c-indium sesquioxide, manganese substituting for indium, charge 0, spin 2, on the In site with 6 O at a mean 2.19 Å, about C2 symmetry, nucleus: In with 6 O at 2.14 to 2.20 Å, 3.39 Å from the atom with the most spin, mean of 2 alike
functional: DD-PBE0 on HSE06 geometries
remark: the isotropic part lacks core polarization
isotropic hyperfine coupling constant a_iso for ¹¹⁵In: 9.61 MHz
¹¹⁵In anisotropic HF coupling A_aniso (A∥ = A_iso + 2A_aniso): 0.51 MHz

hexafluoroacetylacetone (enol) adsorbed on dried amorphous SiO2, with strained, exposed Si and 1.4 free OH per nm², coverage 0.69 per nm², reacted: split into C5HO2F6 (on Si) and H (on O), 1 O-H bond opened
functional: r²SCAN+rVV10
remark: this method missed its lab check; one small patch, and a learned potential made the glass; the surface is metastable, as it has a lower form; other products may be lower
reactive adsorption energy relative to the gas-phase molecule (negative = exothermic): -2.64 eV

CH₃C(C)CHC(C)C(a) → CH₃C(C)CHCC(a) + C(a) on the ruthenium (0001) surface
functional: rev-vdW-DF2
remark: not checked against measurements
reaction energy relative to isolated adsorbed species, without coadsorbate interactions: -0.19 eV

an isolated pair of neutral O and Ba atoms, lowest electronic state found, relative to the separate atoms
functional: scalar-relativistic MP2
remark: not checked against measurements
interaction energy at a separation of 0.2 Å: 8069.9 eV
interaction energy at a separation of 0.25 Å: 4966.5 eV
interaction energy at a separation of 0.3 Å: 3282.5 eV
interaction energy at a separation of 0.35 Å: 2289.1 eV
interaction energy at a separation of 0.4 Å: 1638.0 eV
interaction energy at a separation of 0.45 Å: 1186.2 eV

interstitial H in amorphous In-Zn-O with an In/Zn atomic ratio of 2/1, mean over sites
functional: r²SCAN
remark: a learned potential made the glass; not checked against measurements; the RPA puts such levels lower in energy; some of its traps are shallow in r2SCAN, and may ionise in a larger cell
charge-state transition level (+1/−1) under the CBM: -1.16 eV
energy of the conduction band minimum relative to the (+1/-1) transition level, after any downhill hop at each charge: -1.16 eV
position of the (+1/-1) defect level below the bottom of the conduction band (hydride centres only in the -1 state): -1.46 eV

hydroxylated (0001) surface of α-Al₂O₃, carrying 15.3 bridging OH per nm², with 1.5 HF per nm² adsorbed, 1.37 nm² cell
functional: r²SCAN+rVV10
remark: a rebuilt layer, which a real surface needn't reach
shift of the vacuum level from the unmodified surface, relative to the potential deep in the slab: 0.35 eV

layered hexagonal (held flat) AlN with Gd on 16.7% of the cation sites, clamped to the wurtzite phase's (0001) plane at 0% biaxial strain, one quasi-random Al40Gd8N48 cell
functional: HSE06 on r²SCAN+rVV10 geometries
remark: this method missed its lab check; 4f levels left out
calculated VBM–CBM gap (counting any defect levels): 3.16 eV

a-InGaZnO₄ with OH coverage of 6.9 nm⁻², surface O atom (bonded to Ga, and to Ta of the adsorbate; 0.3 Å above the adsorbate-free surface's top heavy atom) beside the adsorbed product of the step O-TaCl4* + H2O → O-TaCl3(OH)* + HCl (earlier: TaCl5 binds at O-H and loses Cl as HCl), coverage 0.86 per nm²
functional: r²SCAN+rVV10
remark: one small patch, and a learned potential made the glass; the surface is metastable, as it has a lower form; the product may have lower forms
internuclear distance of the oxygen-gallium bond: 1.81 Å
substrate–adsorbate bond distance d(O–Ta): 1.82 Å

bare (111) face of platinum, bis(tert-butylimido)bis(dimethylamido)molybdenum adsorbed, 1.07 nm² cell
functional: r²SCAN+rVV10
remark: its electronic state is in doubt
supercell dipole moment change due to adsorption, positive when the positive end points to the vacuum: 1.41 e Å
adsorption-induced work function change: -2.39 eV
shift in the adsorption energy due to zero-point vibrations: 0.10 eV
harmonic adsorption entropy at 250 °C and 1 bar: -315 J/(mol K)

silicon, indium substitutional neighboring a silicon interstitial, in its lowest form at each charge
functional: HSE
lowest principal value of the defect elastic dipole, q = +1, Fermi energy at the valence-band maximum (expansion positive): 9.4 eV
elastic dipole tensor, middle principal component, q = +1, EF at VBM, positive if the defect expands the lattice: 9.4 eV
largest principal value of the elastic dipole tensor in charge state +1 with the Fermi level at the VBM (positive for lattice expansion): 19.6 eV

Cd adatom on suspended graphene with a double vacancy in which 4 of the edge carbons are substituted by N, where it lands, in a periodic sheet of 70 atoms
functional: r²SCAN+rVV10
adatom-side work function: 3.92 eV

amorphous In-Ga-Zn oxide (In:Ga:Zn = 1:1:2), O atom (neighbours Ga at 1.89 Å (which has 4 O), Zn at 1.99 Å (4 O), In at 2.07 Å (5 O), Zn at 2.29 Å (5 O)), defect-free, quenched sample 1
functional: LAK ΔSCF on r²SCAN geometries
remark: not checked against measurements; a learned potential made the glass
O 1s core-level shift (CLS) from the mean O binding energy in the pristine film: 0.16 eV

TiN(111), with a full layer of O in the places of the next N, after adsorbing 9.7 Cl per nm², removal of one surface atom as TiCl4(g), 0.93 nm² cell
functional: RPBE//r²SCAN+rVV10
remark: not checked against measurements; a rebuilt layer, which a real surface needn't reach; an upper bound
minimum removal energy over the sites sampled, any ligands coming from the surface: 1.82 eV

dissociation of adsorbed CH₃CH₂C into adsorbed CH₃CHC and H on Mo(110)
functional: harmonic transition-state theory on RPBE//rev-vdW-DF2
log10(kf/s⁻¹) at 200 °C: 7.7
log10(kf/s⁻¹) at 300 °C: 8.5
log10(kf/s⁻¹) at 400 °C: 9.1
log10(k_rev/s⁻¹) at 300 °C, per site at unit coverages: 7.9

scandium-doped bulk GaN in the graphite-like hexagonal phase (sheets held planar, 33.3% total doping on a cation basis, alternating doped and undoped sheets), stress-free, Ga32Sc16N48 cell
functional: GGA-PBEsol
lattice parameter a: 3.466 Å
lattice parameter c: 4.505 Å

N on O's site in amorphous In-Ga oxide (In:Ga = 2:1), charge 0, with N bonded to Ga at 1.87 Å, In at 2.15 Å, In at 2.15 Å
functional: r²SCAN
remark: a learned potential made the glass
Bader charge of that N: -1.16 e

bare monoclinic HfO2(-111), surface Hf atom (bonded to 5 O, and to F of the adsorbate; 1.1 Å below the adsorbate-free surface's top heavy atom) beside reacted F2 (split into 2 × F (on Hf)), coverage 0.76 per nm²
functional: PBEsol ΔSCF on r²SCAN+rVV10 geometries
remark: its lab check passed, but had no case like this; its calibration, in a metal, may not carry over; other products may be lower; less sure for a transition metal in a compound
Hf 4f7/2 XPS peak position on a binding-energy scale zeroed at the adsorbate-free surface's vacuum level and calibrated with one measured line: 21.45 eV

one added water molecule (whole or as two hydroxyls) in amorphous In-Ga-Zn oxide (In:Ga:Zn = 3:1:2), at a site beside a void where it rests at charge 0 as two hydroxyls, with O bonded to Zn at 2.06 Å, In at 2.14 Å, and O bonded to Ga at 1.96 Å, In at 2.34 Å
functional: HSE
remark: a learned potential made the glass; not checked against measurements, and a related check on crystals missed; one site in one model
E(2 OH) − E(intact molecule): -0.20 eV

gas-phase ion-pair dissociation e⁻ + SnClI → SnI⁺ + Cl⁻ + e⁻
functional: r²SCAN-D4//ωB97X-D3(BJ)
remark: not checked against measurements
thermochemical onset at 0 K: 7.35 eV

zinc-blende BP (space group F-43m), Mo on B's site, charge +1, 2 unpaired electrons, no free-carrier scattering, 1e20 defects/cm³
functional: PBEsol (partly with r²SCAN force constants) + T-matrix and Boltzmann transport
remark: the same calculation in r2SCAN missed its lab check on dopants that give free carriers; leaves out scattering by the defect's spin or reorientation; from a small supercell, whose images affect the defect strongly
LTC at 300 K with a 20 nm boundary MFP: 24.5 W m⁻¹ K⁻¹
LTC at 300 K with a 100 nm boundary MFP: 50.5 W m⁻¹ K⁻¹
LTC at 300 K with a 1000 nm boundary MFP: 77.4 W m⁻¹ K⁻¹

substitutional Si at a site 4.5 Å below the Ti(0001) surface
functional: rev-vdW-DF2
remark: magnetic, but relaxed without spin
vertical position of Si above the clean surface's outermost atoms: -4.53 Å
off-site displacement of Si: 0.00 Å
nearest Si–Ti separation: 2.76 Å
AIM atomic charge q_Si: -1.77 e
maximal displacement magnitude among host atoms: 0.24 Å

tin triphosphide (space group R-3m)
functional: r²SCAN + Boltzmann transport with electron-phonon scattering
remark: this method missed its lab check on Hall coefficients for a constant mean free path
ordinary Hall effect (OHE) coefficient in a weak a-axis magnetic field at 295 K (negative for electrons): -10.2 ×10⁻¹⁰ m³/C
low-field ordinary Hall coefficient RH at 295 K for B ∥ c: -6.88 ×10⁻¹⁰ m³/C
orientationally averaged weak-field ordinary Hall coefficient at 295 K: -9.09 ×10⁻¹⁰ m³/C
μ_Hall (295 K, e-ph scattering only, from direction-averaged quantities): 34 cm²/(V s)

molybdenum phosphide (space group P-6m2), freestanding (10-10) thin film (t = 0.84 nm), 6 atomic layers, unlike faces with the top one P-terminated, with 9.7 H atoms/nm² adsorbed in an ordered layer on the top face
functional: PBEsol on rescaled r²SCAN geometries
Fermi-level DOS normalized per conductor atom: 0.718 states/(eV atom)

gas-phase reaction TaHF4 → TaF3 + HF
functional: r²SCAN-D4//PBE0-D3(BJ)
remark: not checked against measurements; the saddle lies below the separated products
enthalpy of activation at 298 K (one step): 275.2 kJ mol⁻¹

bare (110) face of tungsten, reaction [C6H13S]* + Mo(CO)6 → [C6H13S]Mo(CO)5* + CO at a full inhibitor layer of hexanethiol (bound by HexSH → C6H13S* + ½ H2; 6.1 per nm²), less one molecule per cell,, 1.48 nm² cell, gas at 10 Pa
functional: transition-state theory on rev-vdW-DF2//r²SCAN+rVV10
remark: not checked against measurements; a lower path may exist; from a constrained structure, not a true saddle; other bonds change too; the reference layer relaxed to a lower form; the top may be a constrained point on the way into the layer; with estimated vibrations
log10 of the net rate per site in s⁻¹ at 150 °C, ignoring competing reactions: -38.9
log10 of the net rate per site in s⁻¹ at 250 °C, ignoring competing reactions: -31.6
log10 of the net rate per site in s⁻¹ at 350 °C, ignoring competing reactions: -26.6

Pd adatom on free-standing 1H-MoSe₂ monolayer with a Mo monovacancy, where it lands, in a periodic sheet of 80 atoms
functional: HSE06+rVV10 on r²SCAN+rVV10 geometries
highest occupied level relative to vacuum on the atom side: -5.43 eV
LUMO energy referenced to vacuum at the atom-bearing face: -4.41 eV

HMe-amd adsorbed on Co/Si-terminated CoSi(100), HMe-amd: N,N'-dimethylacetamidine
functional: RPBE//rev-vdW-DF2
remark: the same calculation in rev-vdW-DF2 missed its lab check
surface binding energy of the adsorbate, Eb (negative if bound): -0.38 eV
formation energy w.r.t. CH₄(g) + NH₃(g) + H₂(g): 4.94 eV

reaction 2 Ni(PF3)4(g) + SiH3N(CH3)2(g) → Ni2Si(s) + 8 PF3(g) + CH3NCH2(g) + 2 H2(g)
functional: ωB97M-V with measured sublimation enthalpies and rev-vdW-DF2's formation energy of the solid
remark: this method missed its lab check
ΔH_298K for the reaction: 1.66 eV

otherwise clean Si(001)-2×1, with its top layer of Ge, reaction SiHCl* → SiH* + Cl* (decomposition of an adsorbed fragment; the group's Cl moves to a surface Ge atom that is three or more bonds from its site) bridging neighbouring atoms of two dimers in one row (Ge and Ge), 2.36 nm² cell
functional: rev-vdW-DF2//r²SCAN+rVV10
remark: r2SCAN+rVV10 missed its lab check on barriers; a state with two lone dangling bonds may have a lower, spin-polarized form
activation energy relative to the initial point of the path: 0.87 eV
energy barrier of the reverse step: 0.65 eV

ordered In₀.₁₂₅Al₀.₈₇₅N (space group Cm), lanthanum substituting for aluminum, an ordered alloy, on the 2a site with 4 N neighbours at a mean 1.91 Å
functional: r²SCAN with HSE06 band edges
remark: such peaks were too low in GaN
luminescence peak if a centre of charge +1 captures an electron radiatively: 3.45 eV

ruthenium monosilicide (space group Pm-3m), freestanding (111) thin film (t = 0.42 nm), 5 atomic layers, both faces Si-terminated, 300 K, current along [1-21]
functional: r²SCAN
remark: not checked against measurements
Sharvin conductance per unit width with EF shifted by -0.2 eV: 3.96 G₀/nm
Sharvin conductance per unit width with EF shifted by -0.1 eV: 4.27 G₀/nm
Sharvin conductance per unit width with EF shifted by +0.1 eV: 5.24 G₀/nm
Sharvin conductance per unit width with EF shifted by +0.2 eV: 4.54 G₀/nm

reaction NH3* + Cl* → NH2* + HCl* on Ni/Si-terminated NiSi(010) (axes b < a < c)
functional: rev-vdW-DF2
remark: not checked against measurements
reaction energy relative to isolated adsorbed species, without coadsorbate interactions: 1.24 eV